Computed values

HSE06 predicts that Si at the Zn position (Si_{Zn}) in zinc blende ZnSe (in the q = +2 charge state) has a separation between the silicon atom and each of its 4 nearest selenium atoms of 2.32 angstrom and a Si–Se bond-stretching force constant (4 nearest Se neighbours) of 7.1 eV/Å².